DFT results

fluorinated α-Al2O3(0001), with 10.2 F per nm², ligand transfer F* + NbCl5 → Cl* + NbFCl4, which hands Cl to a top Al atom (originally bonded to 2 O and 2 F), 1.37 nm² cell
functional: r²SCAN+rVV10
remark: the starting site has a lower form
ΔZPE_ads (before reaction): 0.03 eV
zero-point energy correction to the reaction energy, from separated reactants to separated products: -0.01 eV

bare NiAl(110) surface, ordered monolayer of the amine C12H27N (R-NH2 → RNH2*, R = dodecyl), packing density 3.46 molecules/nm², 2 per supercell
functional: rev-vdW-DF2
remark: this kind of calculation missed its lab check
coating thickness t (highest atom of the surface before coating to highest atom of the monolayer, H ignored): 11.1 Å

first transition state in the aqueous oxidation of the Si-H bond of Si(OSiH3)3-H (a cluster model of silicon's native oxide) by H2SO5, 3 further explicit waters, etchant at 1 mol/L, its parts already together, multistep oxidation; at this point: Si-O forms and 2 H transfers
functional: ωB97M-V/SMD//B3LYP-D4
remark: a structure keeps a stray imaginary mode
Si–H(leaving group) Wiberg bond index: 0.85
charge of the central Si in Knizia's intrinsic atomic orbital scheme: 1.64 e
leaving H atom charge (IAO): -0.18 e
Wiberg bond order (WBO) of the forming silicon–oxygen bond: 0.22

amorphous In-Zn-O with In:Zn = 1:1, O atom (bonded to 3 In and 1 Zn; to 3 In without the defect; 3.53 Å from the defect) at an O vacancy (charge 0; the missing O was bonded to 2 In and 2 Zn; nearest metals Zn at 1.7 Å, In at 1.8 Å, In at 2.1 Å, Zn at 2.3 Å and Zn at 3.0 Å)
functional: r2SCAN
remark: not checked against measurements; a learned potential made the glass; with the core hole its sign may differ
ΔE_B(O 1s, initial state) with respect to the pristine-film O average: -0.50 eV
initial-state contribution to the O 1s binding energy shift, referenced to the same atom with no defect present: -0.04 eV